Simulation summary

Q: What does HSE06 on r²SCAN geometries give for an O atom (bonded to 2 In and 2 Ga; 3.02 Å from the defect) at an O vacancy (charge 0; the missing O was bonded to 1 In and 2 Ga; nearest metals Ga at 1.5 Å, In at 1.7 Å, Ga at 2.5 Å, Zn at 3.3 Å and In at 3.4 Å) in low-density a-InGaZnO4 (ρ = 5.53 g/cm³) (remark: such values missed their lab check; a learned potential made the glass)?
A: The nuclear quadrupole coupling constant C_Q of ¹⁷O is -1.59 MHz.